DD-r2SCAN predicts that a pair made of P on the Si site and a Si vacancy in 3C-carborundum in F-43m (lowest-energy configuration for each charge state) (remark: not checked against measurements) has a charge-state -1 relaxation volume, Fermi level pinned to the valence band edge of 0.0 Å3, a trace of the relaxation volume tensor for q = -1, EF at the CBM of 0.3 Å3, a min. slope of formation energy vs. (001) biaxial tensile strain across orientational variants of the defect, q = -1, EF = VBM of -45 meV/%, a maximum dE_f/dε over defect orientations for biaxial tensile strain in the (001) plane, q = -1, EF at the VBM of 23 meV/%, a strain derivative of the defect formation energy for uniaxial stress along [110] (tensile strain positive), charge state -1, EF at the VBM, minimum over defect orientations of -61 meV/% and a max. dE_f/dε over orientations (uniaxial stress ∥ [110], tensile ε > 0, q = -1, EF = E_VBM) of 26 meV/%. LAK on r2SCAN geometries predicts that Zn2SnO4 (P4122) doped with 1.5×10^21 cm^-3 Zr on Zn sites (6.25% substitution) (uncharged dopants in a regular array, each next to 6 oxygen atoms, r2SCAN lattice as before doping, point symmetry 2 at the dopant, SOC ignored) (remark: the same calculation in HSE06 missed its lab check; another form is close in energy, and other methods may prefer it) has an EF − EV of 4.096 eV, an increase in the optical gap ΔEg,opt of 1.834 eV, a m*_opt (electrons) of 0.651 m0 and an unscreened plasma frequency of 2.56 eV. PBEsol gives Si diffusion along the (21-31) twin boundary in hcp Ru (remark: the same calculation in r2SCAN missed its lab check) a ΔE_sub of Si relative to the most stable Si state there of 0.00 eV, a relative stability of the Si_Ru–V_Ru pair (energy above the most stable Si state there) of 1.52 eV and an excess energy of interstitial or interstitialcy Si over the most favorable Si state there of 0.40 eV. LDA gives vacancy-compensated Mg-doped Pca2₁ Hf0.5Zr0.5O2, Mg on 3.12% of cation sites and vacancies on 1.56% of O sites (in-plane lattice fixed to the polar phase's (001) plane at +1% biaxial strain, most stable orientation of this phase, one Zr16Hf15MgO63 special quasirandom structure) (remark: not checked against measurements) a minimum pseudocubic lattice parameter of 4.969 angstrom, an intermediate axis length of the pseudocubic unit cell of 5.046 angstrom and a length of the longest pseudocubic cell edge of 5.240 angstrom. harmonic transition-state theory on r2SCAN+rVV10//rev-vdW-DF2 predicts that cleavage of Ti(CH3)Cl3* into Ti(CH3)Cl2* + Cl* on an Al3Ti(110) slab terminated by Al and pre-covered by 7.1 CH3 per nm² (1.4 nm² of surface per periodic cell) (remark: the same calculation in rev-vdW-DF2 missed its lab check on clean surfaces' barriers; the layer has a lower arrangement that the search missed; the surface itself rearranges; the layer rearranges into a higher form than its reference, and a lower one may exist; the search may have missed a lower arrangement of the layer; the layer is metastable; a lower path may have been missed; only an estimate, as no saddle converged; may be too fast, as any rise to the separated fragments isn't counted) has a base-10 logarithm of the reaction probability per incident gas molecule at 300 °C, if not blocked by the layer of -16.5. PBEsol on HSE06 geometries gives an O vacancy with 2 N in place of 2 O beside it (charge 0; 0.7 Å into the amorphous Al2O3 from the interface; nearest its centre are N at 1.0 Å, Al at 1.3 Å and Al at 1.7 Å) in a stack of a-Al2O3 on a-InGaZn4O7 (remark: atoms' shifts narrowly missed their lab check; one small model of the interface; includes a wider rearrangement of the stack; atoms move off their sites) an initial-state O 1s core-electron binding energy shift (ΔCEBE) induced by the defect on one atom lying 2.8 Å from its centre, the higher in value of 2 classes at that radius of 0.66 eV, an initial-state contribution to the defect-induced O 1s binding-energy shift of an atom 2.9 Å from the defect's center of 0.14 eV, an initial-state contribution to the defect-induced Zn 2p binding-energy shift of an atom 2.9 Å from the defect's center of -0.24 eV, an initial-state contribution to the defect-induced Al 2p binding-energy shift of an atom 3.0 Å from the defect's center of -0.01 eV, an initial-state contribution to the defect-induced Al 2p binding-energy shift of an atom 3.3 Å from the defect's center of -0.04 eV and a defect-induced O 1s XPS binding energy shift in the initial-state approximation for the one atom of the lower-valued of 2 types located 3.4 Å from the center of the defect of -0.67 eV. r2SCAN+rVV10 predicts that Co on Al's site in Al2SbAs in P-4m2 (an ordered alloy) has a nearest-neighbour Co–As distance, charge state 0 of 2.39 angstrom, a Co displacement from the ideal lattice site, charge state 0 of 0.07 angstrom, a nearest-neighbour Co–As distance, charge state -1 of 2.41 angstrom and a Co displacement from the ideal lattice site, charge state -1 of 0.04 angstrom. RPBE predicts that Al at the Mo(110)/Ti(0001) coincidence interface (Γ = 1/1.05 atoms/nm², 15:14 interface supercell, twisted by 0.4°, Ti lattice strained 1.4% and -0.6%) (remark: not checked against measurements; an idealized interface, with no sites tried inside the Ti; the partner has distorted; a lower, rearranged form isn't counted; may depend strongly on the coverage) has an impurity segregation energy from substitutional solution in bulk molybdenum, energetically most favourable site (negative if bound) of -0.34 eV. PBEsol ΔSCF on r2SCAN+rVV10 geometries predicts that a surface C atom (bonded to 3 C, and to O of the adsorbate; 0.1 Å above the adsorbate-free surface's top heavy atom) beside reacted MeOH (split into CH3O (on C) and H (on C)) on unpassivated diamond (100) 2×1 with symmetric dimers (at a coverage of 0.99/nm²) (remark: other products may be lower) has an EB(C 1s) (adsorbate-free surface E_vac = 0, calibrated to one experimental line) of 292.05 eV and a C 1s CLS relative to the substrate component of 0.98 eV. PBEsol on r2SCAN geometries gives Au diffusion by exchange with a vacancy in TaN (tantalum(III) nitride) in P-6m2 (substitutional on the N site, paired with V_N) (remark: not checked against measurements; activation energies built on it missed their lab check) an activation energy for migration within the (001) plane of 3.98 eV, an upper bound on the migration barrier for three-dimensional diffusion of 4.55 eV and an E_saddle,max (solute hops) − E_min (solute–vacancy pair) of 1.59 eV. PBEsol on HSE06 geometries gives Au on Ga's site in β-Ga2O3 in C2/m (charge +1, spin 1/2, on the Ga site with 6 O at a mean 2.00 Å, about C1 symmetry, nucleus: O with 3 Ga at 1.92 to 2.15 Å and 1 Au at 2.03 Å, 2.03 Å from the atom with the most spin) an isotropic hyperfine parameter a for ¹⁷O of -12.8 MHz, a ¹⁷O anisotropic hfi parameter (A∥ − a)/2 of -5.31 MHz, an electric quadrupole interaction constant eQV_zz/h of O-17 of -5.46 MHz and a ∫(ρ↑ − ρ↓) dV over the atom's Voronoi cell of 0.029 electrons. HSE06 on r2SCAN geometries gives a Zn atom (bonded to 4 O; 2.95 Å from the defect) at an O vacancy (charge +2; the missing O was bonded to 3 Ga; nearest metals Ga at 1.8 Å, Ga at 2.2 Å, Ga at 2.5 Å, Zn at 2.9 Å and Zn at 3.8 Å) in amorphous gallium-zinc oxide (1:1 Ga:Zn) (remark: such values missed their lab check; a learned potential made the glass; includes a lasting rearrangement of the glass) a ⁶⁷Zn C_Q of -24.8 MHz. r2SCAN+rVV10 predicts that one Ga adatom on free-standing monolayer 1T-PtSe2 with one Pt vacancy (at its adsorption site for approach from above) (remark: this method missed its lab check) has an out-of-plane position relative to the sheet center plane of 2.71 angstrom. r2SCAN+rVV10 on rev-vdW-DF2 geometries predicts that an ordered monolayer of the thiol C10H5F17S (R-SH → RS* + H*, R = 1H,1H,2H,2H-perfluorodecyl, H* on a surface anion) on unpassivated (110) face of rutile-structured TiO2 (surface density 3.49 molecules per nm², 2 in each cell) (remark: this kind of calculation missed its lab check; sensitive to the slab's thickness; such changes were mostly too negative; protons moved, so the layer isn't quite the equation's product) has a change in work function after coating, taken as the vacuum-level step with band bending neglected of 0.22 eV. HSE06-D3(BJ) on r2SCAN+rVV10 geometries gives one F atom on free-standing monolayer 1H-WSe2 with one Se vacancy in the upper face (remark: r2SCAN+rVV10 missed the one such barrier measured; bonds of the sheet break open; the atom probably desorbs more easily than it passes; partly strain, at r2SCAN+rVV10's lattice constant) an above-to-below crossing barrier from the landing site of 5.28 eV and a ΔE‡ for passage from below, landing-site reference of 2.59 eV. HSE06-D3(BJ) on r2SCAN+rVV10 geometries gives one B atom on free-standing monolayer h-BN with a six-atom hole (one ring) whose 6 rim atoms each carry one H (where it lands) a total spin moment Ms of 1 μ_B and a calculated Γ-point band gap (72-atom sheet supercell) of 2.78 eV. DD-PBE0 on HSE06 geometries predicts that a pair made of a N substitutional and a vacancy in diamond-cubic germanium (at the measured lattice, charge 0, spin 1/2, about Cs symmetry, nucleus: Ge with 4 Ge at 2.44 to 2.48 Å, 5.86 Å from the atom with the most spin, mean of 2 alike) (remark: probably depends on the cell's size; sensitive to the k-mesh) has a ∫(ρ↑ − ρ↓) dV over the atom's Voronoi cell of 0.036 electrons. r2SCAN on r2SCAN+rVV10 geometries predicts that reacted Sn(NMe2)4 (split into C6H18N3Sn (on Al) and C2H6N (on Al)) on adsorbate-free Al (111) facet (at a coverage of 0.91/nm²) (remark: other products may be lower) has a work function Φ of the adsorbate/substrate system of 3.52 eV. r2SCAN gives an O atom (bonded to 2 Ga and 1 Zn; 3.34 Å from the defect) at an O vacancy with one H 2.3 Å away (charge -1; as H on metal; the missing O was bonded to 2 In and 2 Zn; the metals nearest to the vacant site are Zn at 1.6 Å, In at 1.8 Å, Zn at 1.9 Å, In at 2.3 Å and Ga at 3.4 Å) in amorphous InGaZnO4 generated with a cooling rate of 270 K/ps (remark: such values missed their lab check; a learned potential made the glass; it may ionize in a larger cell; metals trap two of the electrons, and in HSE06 such forms are almost never as stable as charge +1) a ¹⁷O quadrupolar coupling constant C_Q of 5.57 MHz and a ηQ of 0.28. ωB97M-V/SMD//B3LYP-D4 predicts that the first transition state in the aqueous cleavage of the Si-Br bond of Si(SiH3)3-Br (a cluster model of silicon after a halogen's etch) by acid hydrolysis with H3O⁺ (2 further explicit waters, etchant at 1 mol/L, associative path; at this point: Si-O forms) has a Si(central)–Br(leaving) Wiberg index of 0.83, an IAO atomic charge at the Si centre of 0.13 e and an IAO partial charge of the leaving bromine atom of -0.31 e. HSE06 gives interstitial H near the interface of SiO2 on 4H-SiC(11-20) (2.2 Å into the amorphous SiO2 from interface 1, bonded to 1 O at charge +1, bonded to 1 O at charge -1) (remark: one site in one model; includes a wider rearrangement of the stack; the defect moves or rebonds away from this site; the H stays a proton, with its electrons on the stack's own atoms; its depth differs with its charge; this method missed its lab check) a disproportionation energy U_eff for 2 D^q → D^(q+1) + D^(q−1), q = 0 of -1.74 eV. harmonic transition-state theory on optB88-vdW//rev-vdW-DF2 gives the reaction NiCp(NO)* → Ni(cyclo[CCHCHCHCH])(NO)* + H* on Ni-terminated δ-Ni2Si(100) (axes b < a < c) precovered with 5.7 CH3 per nm² (1.05 nm² of surface per periodic cell) (remark: the same calculation in rev-vdW-DF2 missed its lab check on clean surfaces' barriers; the layer rearranges into a higher form than its reference, and a lower one may exist; may be too fast, as any rise to the separated fragments isn't counted) a log10(k1/s⁻¹), forward step, T = 200 °C of -0.2, a log10(k1/s⁻¹), forward step, T = 300 °C of 2.3, a log10(k1/s⁻¹), forward step, T = 400 °C of 4.0 and a base-10 logarithm of the reaction probability per incident gas molecule at 300 °C, if not blocked by the layer of -0.8. ωB97M-V//r2SCAN+rVV10 predicts that H2O2 on the fully Si–Cl terminated Si(111) surface (coverage 0.87 per nm², reacted: split into OH2 (unbound) and O (on Si), 1 O-O and 1 O-H bonds opened and 1 O-H bond formed) (remark: not checked against measurements; other products may be lower) has a reactive adsorption energy from the gas (negative if exothermic) of -4.52 eV. HSE06 gives Hf on the Ga site in zinc-blende gallium monophosphide (charge -1, spin 1, about C3v symmetry, nucleus: Hf with 4 P at 2.48 to 2.49 Å, part of the defect and with the most spin) (remark: hardly checked against measurements for such a metal; the orbital term is left out, and may be large; the isotropic part lacks core polarization) a Hf-177 isotropic HFCC of -11.6 MHz and a dipolar ¹⁷⁷Hf hyperfine coupling constant T (A∥ = a_iso + 2T) of -0.73 MHz.